First-principles data

Q: What does HSE06 give for Ga substituting for As near the interface of Al$_{2}$O$_{3}$ with As-terminated GaAs(001) (6.5 Å into the GaAs from interface 2, the lower As-terminated (001) face of GaAs against Al2O3, at a site bonded to 4 Ga) (remark: one site in one model; one charge is only metastable; not converged with the cell's size; this method missed its lab check)?
A: The ε$_{vert}$(+1→0) − E$_{VBM}$(GaAs) is 0.18 eV, the E$_{rel}$ (q: +1 → 0, after the vertical transition) is 0.22 eV and the offset ΔQ of the potential energy minima in the configuration coordinate diagram, +1/0 is 3.2 amu^½ Å.